DFT results

We ran PET-OMat-S (machine-learned potential) on the (100) surface of orthorhombic NiGe [Pnma] (10.6 Å film) and found that its surface energy is 1.63 J/m2.
We ran SevenNet-0+D3(BJ) (machine-learned potential) on B1 LiCl(110) (14.6-Å-thick slab) and found that its surface energy is 0.55 J/m2.